Q: What does r2SCAN+rVV10 give for polar orthorhombic ZrO2 (space group 29) with cation-site Er at 12.5% and compensating O vacancies on 3.12% of the O sublattice (cell and ions relaxed to zero stress, single Zr28Er4O62 SQS cell) (remark: a more distorted form of the stress-free polar phase is lower)?
A: The volume/cation is 34.64 Å^3 and the mean polar displacement of the anions from their fluorite sites is 0.246 Å.

Task: estimate the rev-vdW-DF2//r2SCAN+rVV10 result for the reaction Ru(tmm)(CO)3 → C7H5O3Ru* + H* (by C-H scission; Ru(tmm)(CO)3 = tricarbonyl(trimethylenemethane)ruthenium) at a full inhibitor layer of butylamine (bound by BuNH2 → C4H10N* + ½ H2; 2.5 per nm²) on bare ruthenium(0001) (surface cell area 1.57 nm²) (remark: not checked against measurements; the inhibitors move aside, over an unknown barrier).
Answer: TS energy relative to separated reactants -0.01 eV, activation barrier from the adsorbed state 0.53 eV, change in transition-state energy due to the inhibitor (inhibited − uninhibited, most favorable site on each) 3.03 eV and final-state energy with products adsorbed, relative to reactants at infinite separation -0.39 eV

Task: estimate the r2SCAN ΔSCF on r2SCAN+rVV10 geometries result for a Cl atom (in Cl4HOSi2; bonded to Si; one of 4 alike) of the adsorbed product of the step O-Si(SiCl3)Cl2* + H2O → O-Si(SiCl3)Cl(OH)* + HCl (earlier: Si2Cl6 binds at O-H and loses Cl as HCl; SiCl3 = trichlorosilyl) on amorphous InGaZnO4 with 6.9 OH per nm² (coverage 0.86 per nm²) (remark: not checked against measurements; one small patch, and a learned potential made the glass; the surface is metastable, as it has a lower form; the product may have lower forms).
Answer: Cl 2p3/2 core-electron binding energy shift (ΔCEBE) relative to Cl bound to Si in an isolated Si2Cl6 molecule -1.31 eV, initial-state contribution to the chlorine 2p3/2 chemical shift from chlorine bonded to silicon in Si2Cl6 vapour -0.58 eV and final-state contribution to the Cl 2p3/2 core-level shift relative to Cl bonded to Si in gas-phase Si2Cl6 -0.73 eV

Task: estimate the rev-vdW-DF2 result for the elementary step SiH4* → SiH3* + H* on Cl-covered Mo(110) with 5.3 preadsorbed Cl atoms per nm² (supercell area of 1.12 nm²) (remark: the layer rearranges into a higher form than its reference, and a lower one may exist).
Answer: Si-H bond length in the transition state (breaking bond) 2.04 Å, TS imaginary mode frequency with a frozen slab (absolute value) 456 cm-1, net QTAIM charge on the adsorbate in the transition state -0.64 e and ZPE correction to Ea,fwd -0.05 eV

Q: What does LAK on r2SCAN geometries give for an O atom (bonded to 1 In and 3 Zn at 1.92 to 2.14 Å) in amorphous In-Zn oxide (In:Zn = 1:3) (defect-free, quenched sample 2) (remark: such values missed their lab check; a learned potential made the glass)?
A: The NQCC C_Q for ¹⁷O is -2.24 MHz.

Task: estimate the r2SCAN ΔSCF on r2SCAN+rVV10 geometries result for an O atom (in C2H5O2; bonded to C, and to Si of the surface) of reacted acetic acid (turned into C2H5O2 (with H from the slab, on Si)) on hydrogen-passivated Si(111) surface with one H per outermost Si atom (adsorbed at an areal density of 0.87/nm²) (remark: not checked against measurements; other products may be lower).
Answer: O 1s core-electron binding energy shift (ΔCEBE) relative to O bound to C in an isolated AcOH molecule -1.78 eV, initial-state contribution to the oxygen 1s chemical shift from oxygen bonded to carbon in AcOH vapour 0.72 eV and final-state contribution to the O 1s core-level shift relative to O bonded to C in gas-phase AcOH -2.50 eV

Q: What does ωB97M-V//ωB97X-D3(BJ) give for gaseous RuO(C2H5)Cp(CO)?
A: The 2S + 1 of the lowest-energy spin state is 3.

Q: What does HSE06 ΔSCF on r2SCAN+rVV10 geometries give for an In atom (bonded to 3 C, and to O of the surface) of intact adsorbed InEt3 on (101) face of alpha-cristobalite SiO2 carrying 4.9 hydroxyls per square nanometre as single silanols (adsorbed at an areal density of 0.61/nm²) (remark: not checked against measurements)?
A: The core-level In 3d5/2 binding-energy shift (relative to In bonded to 3 C in gaseous InEt3) is -1.04 eV.